- Pd3H2 [P-3m1]: DFT-r2SCAN calculated band gap 0.00 eV